Within HSE06+D3(BJ), an O dangling bond (backed by three Hf) with added H near the interface of amorphous HfO2 on monolayer WS2 (1.5 angstroms inside the HfO2 (amorphous) from interface 2) (remark: one site in one model; the defect moves or rebonds away from this site; a lower structure may be missing; not checked against measurements) is found to have a binding energy (positive if bound) relative to interstitial H 5.6 Å into the amorphous HfO2 (Fermi level at the VBM of monolayer WS2) of 0.14 eV.